Calculated properties

Q: What does DD-PBE0 on HSE06 geometries give for the Na_Al defect in wurtzite aluminum nitride (P6₃mc) (charge 0, spin 1, about Cs symmetry, nucleus: Na with 4 N at 2.15 to 2.21 Å, part of the defect, 2.21 Å from the atom with the most spin) (remark: the isotropic part lacks core polarization)?
A: The a_iso(²³Na) is -7.24 MHz and the anisotropic ²³Na hyperfine constant b (A∥ = a + 2b) is -6.38 MHz.